Within r2SCAN+SOC, intermetallic ZrNi6Al (space group P4/mmm, No. 123) (8 GPa) is found to have a volume of 11.4 Å³/atom.
Al3NPAs (space group P3m1, No. 156) was studied in PET-OMAD-S (machine-learned potential), where its lowest optical phonon at the zone centre (negative if imaginary) equals 77.75 cm⁻¹.
Within r²SCAN, ordered Hf0.5Zr0.5Ag (space group P4mm, No. 99) is found to have a theoretical band gap of 0.00 eV.
Within HSE06, yttrium scandium indium nitride (YSc2In2N5) (space group R-3m, No. 166) ((0001) plane strained biaxially by -2.25%) is found to have a theoretical smallest direct gap of 2.803 eV.
ReB2 (space group R-3m) was studied in r²SCAN (remark: without LO-TO splitting), where its highest zone-center phonon equals 880 cm-1.
Within MACE-MPA-0 (machine-learned potential), TbFe2B2 (space group I4/mmm) (remark: without LO-TO splitting) is found to have a highest zone-center phonon of 502 cm-1.
HfNbCN (space group I41md, No. 109) was studied in r2SCAN+SOC, where its theoretical band gap equals 0.00 eV.
Hf4AlPC2 (space group P-6m2, No. 187) (lattice fixed to that of Hf4InPC2) was studied in PBEsol, where its density of states within about 0.2 eV of the Fermi level equals 0.415 states/eV per atom.